Simulation summary

We ran r2SCAN+rVV10 on a free-standing (011) film of 8 cation layers cut from monoclinic (P21/c) Hf0.5Zr0.5O2 (Hf and Zr in alternate planes, with 3 HF taken up on each face per 38 Å² cell) (remark: not checked against measurements; sensitive to the arrangement of H) and found that its percentage change from bulk in the separation of cation layers 7 and 8 (labelled from the surface whose vacuum level is higher) is 4.2 %.
When an unsupported (112) nanosheet comprising 8 cationic layers of t-HfO2 (P42/nmc) (both surfaces with 3 × (2 F in place of one O) per 36 Å² cell each, indexed to a 3.6 Å × 3.6 Å × 5.2 Å cell) is calculated with r2SCAN+rVV10 (remark: not checked against measurements; it may have no barrier to the lower form; only metastable), the percentage change from bulk in the separation of cation layers 7 and 8 (labelled from the surface whose vacuum level is higher) is -2.5 %.